DFT results

[Ir(CH₃N₅)(OH)(H₂O)₄]²⁺(aq), octahedral, singlet, ligand bound by 1 ring N, protonated at ring N; ligand, in any protonation state: 5-aminotetrazolate by B3LYP-D4/C-PCM with no outer waters => highest harmonic wavenumber 3768 cm-1
[VO(C₆H₅O₇)(H₂O)₂]⁻ anion in water, distorted octahedral, doublet, ligand bound by 1 alcohol O and 2 carboxyl O, protonated at carboxyl O; ligand, in any protonation state: citrate by B3LYP-D4/C-PCM with no outer waters => highest harmonic wavenumber 3813 cm-1
[Au(C₅H₇O₂)(OH)(H₂O)₂]⁺ dissolved in water, square planar, singlet, ligand bound by 1 C; ligand, in any protonation state: acetylacetonate by B3LYP-D4/C-PCM with no outer waters => highest harmonic wavenumber 3778 cm-1
[Pb(C₆H₄O₂)₂]2- in aqueous media, distorted seesaw, singlet, ligand bound by 4 phenolic O; ligand, in any protonation state: catecholate by B3LYP-D4/C-PCM with no outer waters => highest harmonic wavenumber 3178 cm-1